DFT results

Q: What does PBEsol give for LuMgPd₂ (space group P4/mmm) (wavelength: 633, thickness: 10)?
A: The least plasma energy over polarisations is 5.94 eV, the reflectance at 633 nm is 57 %, the plasmonic quality −ε1/ε2 at 633 nm is 0.51, the lightness L* is 78, the redness a* is 0.00 and the yellowness b* is 8.

Q: What does r²SCAN+rVV10 give for BaSbTe₃F (space group P4/nmm)?
A: The least plasma energy over polarisations is 0.08 eV, the share of sunlight that a flat surface absorbs is 30 %, the plasmonic quality −ε1/ε2 at 633 nm is 2.96 and the reflectance at 633 nm is 69 %.

Task: estimate the r²SCAN+rVV10 result for Li₂CdZn (space group F-43m).
Answer: least plasma energy over polarisations 7.81 eV, share of sunlight that a flat surface absorbs 16 %, plasmonic quality −ε1/ε2 at 555 nm 4.99, reflectance at 555 nm 89 %, transmittance of daylight through a film 10 nm thick 62 % and contrast of the reflectance between polarisations at 555 nm 0 points

Q: What does PBEsol give for Pd₂B (space group P-3m1) (wavelength: 633, thickness: 10)?
A: The least plasma energy over polarisations is 6.45 eV, the reflectance at 633 nm is 50 %, the plasmonic quality −ε1/ε2 at 633 nm is 0.11, the lightness L* is 75, the redness a* is -1 and the yellowness b* is 5.

Task: estimate the r²SCAN result for Rh5Zn2In33Ga4 (space group P4) (wavelength: 633, thickness: 10).
Answer: least plasma energy over polarisations 2.15 eV, ratio of the second-greatest to the greatest of the three principal plasma energies 1, reflectance at 633 nm 73 %, plasmonic quality −ε1/ε2 at 633 nm 0.70, lightness L* 88 and redness a* 1

Q: What does r²SCAN+rVV10 give for K5Pd2As2 (space group Cmcm) (wavelength: 633, thickness: 10)?
A: The least plasma energy over polarisations is 0.32 eV, the ratio of the second-greatest to the greatest of the three principal plasma energies is 0.31, the reflectance at 633 nm is 23 %, the plasmonic quality −ε1/ε2 at 633 nm is 0.00, the lightness L* is 55 and the redness a* is 2.

Q: What does r²SCAN give for K2Sr2Sb4I3 (space group I4/mmm)?
A: The least plasma energy over polarisations is 0.02 eV, the share of sunlight that a flat surface absorbs is 41 %, the plasmonic quality −ε1/ε2 at 633 nm is 3.04, the reflectance at 633 nm is 65 % and the transmittance of daylight through a film 10 nm thick is 89 %.

Q: What does r²SCAN give for BaPtP (space group P6₃/mmc) (wavelength: 633, thickness: 10)?
A: The least plasma energy over polarisations is 1.20 eV, the width of the clear window above the lowest plasmon is 0.00 eV, the reflectance at 633 nm is 56 %, the plasmonic quality −ε1/ε2 at 633 nm is 0.54, the lightness L* is 78 and the redness a* is -6.

Q: What does r²SCAN give for ScTiN2 (space group R-3m)?
A: The least plasma energy over polarisations is 5.62 eV, the share of sunlight that a flat surface absorbs is 46 %, the plasmonic quality −ε1/ε2 at 633 nm is 0.09, the reflectance at 633 nm is 25 %, the transmittance of daylight through a film 10 nm thick is 70 % and the contrast of the reflectance between polarisations at 633 nm is 7 points.

Q: What does r²SCAN+rVV10 give for argentic oxide (space group C2/m)?
A: The least plasma energy over polarisations is 1.06 eV, the share of sunlight that a flat surface absorbs is 52 %, the plasmonic quality −ε1/ε2 at 633 nm is 0.31, the reflectance at 633 nm is 49 % and the contrast of the reflectance between polarisations at 633 nm is 42 points.

Task: estimate the r²SCAN+rVV10 result for NaCu₂S₂ (space group Pnnm).
Answer: least plasma energy over polarisations 1.12 eV, share of sunlight that a flat surface absorbs 62 %, plasmonic quality −ε1/ε2 at 633 nm 0.00 and reflectance at 633 nm 37 %

Task: estimate the PBEsol result for Cr₂B₃ (space group Cmcm) (wavelength: 450, thickness: 10).
Answer: least plasma energy over polarisations 3.01 eV, reflectance at 450 nm 48 %, plasmonic quality −ε1/ε2 at 450 nm 0.00, lightness L* 76, redness a* 3 and yellowness b* 1

Task: estimate the PBEsol result for Zr₃InC (space group Pm-3m) (wavelength: 450, thickness: 10).
Answer: least plasma energy over polarisations 3.19 eV, reflectance at 450 nm 60 %, plasmonic quality −ε1/ε2 at 450 nm 0.12, lightness L* 78, redness a* -5 and yellowness b* -7

Q: What does r²SCAN+rVV10 give for CsCl-type CaTl (wavelength: 633, thickness: 10)?
A: The least plasma energy over polarisations is 6.73 eV, the reflectance at 633 nm is 79 %, the plasmonic quality −ε1/ε2 at 633 nm is 1.92, the lightness L* is 85, the redness a* is 4 and the yellowness b* is 19.

Q: What does r²SCAN+rVV10 give for NaHfSeS (space group R-3m)?
A: The least plasma energy over polarisations is 1.27 eV, the share of sunlight that a flat surface absorbs is 60 %, the plasmonic quality −ε1/ε2 at 633 nm is 0.00, the reflectance at 633 nm is 8 % and the share of daylight that a film 10 nm thick passes is 84 %.

Q: What does r²SCAN+rVV10 give for K2Cu3S3 (space group P-62m)?
A: The least plasma energy over polarisations is 0.12 eV, the share of sunlight that a flat surface absorbs is 64 %, the plasmonic quality −ε1/ε2 at 633 nm is 0.00 and the reflectance at 633 nm is 5 %.

Task: estimate the PBE result for Ta₃W₅ReRu (space group P4mm) (wavelength: 633, thickness: 10).
Answer: least plasma energy over polarisations 3.22 eV, reflectance at 633 nm 58 %, plasmonic quality −ε1/ε2 at 633 nm 0.03, lightness L* 79, redness a* 3 and yellowness b* 0.00

Q: What does r²SCAN give for BaPd₂P₂ (space group I4/mmm) (wavelength: 633, thickness: 10)?
A: The least plasma energy over polarisations is 2.54 eV, the ratio of the second-greatest to the greatest of the three principal plasma energies is 1, the reflectance at 633 nm is 40 %, the plasmonic quality −ε1/ε2 at 633 nm is 0.03, the lightness L* is 67 and the redness a* is 2.

Q: What does r²SCAN give for AcBiTe (space group P4/nmm)?
A: The least plasma energy over polarisations is 0.68 eV, the share of sunlight that a flat surface absorbs is 50 %, the plasmonic quality −ε1/ε2 at 633 nm is 0.00, the reflectance at 633 nm is 34 % and the transmittance of daylight through a film 10 nm thick is 71 %.

Q: What does r²SCAN give for IrBr₂F₂ (space group Cmmm)?
A: The least plasma energy over polarisations is 2.01 eV, the share of sunlight that a flat surface absorbs is 74 %, the plasmonic quality −ε1/ε2 at 633 nm is 0.00, the reflectance at 633 nm is 22 % and the transmittance of daylight through a film 10 nm thick is 75 %.

Task: estimate the r²SCAN+rVV10 result for ZrI3 (space group P63/mcm).
Answer: least plasma energy over polarisations 0.76 eV, share of sunlight that a flat surface absorbs 74 %, plasmonic quality −ε1/ε2 at 633 nm 0.00, reflectance at 633 nm 15 %, transmittance of daylight through a film 10 nm thick 88 % and contrast of the reflectance between polarisations at 633 nm 14 points

Task: estimate the r²SCAN result for SrHf₂S₄ (space group P2/m).
Answer: least plasma energy over polarisations 1.58 eV, share of sunlight that a flat surface absorbs 58 %, plasmonic quality −ε1/ε2 at 633 nm 0.00, reflectance at 633 nm 14 %, transmittance of daylight through a film 10 nm thick 80 % and contrast of the reflectance between polarisations at 633 nm 26 points

Q: What does PBEsol give for Li₂ScBi (space group Fm-3m) (wavelength: 300, thickness: 10)?
A: The least plasma energy over polarisations is 5.11 eV, the ratio of the second-greatest to the greatest of the three principal plasma energies is 1, the reflectance at 300 nm is 58 %, the plasmonic quality −ε1/ε2 at 300 nm is 0.25, the lightness L* is 71 and the redness a* is 23.

Task: estimate the PBEsol result for URu3C (space group Pm-3m) (wavelength: 633, thickness: 10).
Answer: least plasma energy over polarisations 3.78 eV, ratio of the second-greatest to the greatest of the three principal plasma energies 1, reflectance at 633 nm 52 %, plasmonic quality −ε1/ε2 at 633 nm 0.00, lightness L* 79 and redness a* -2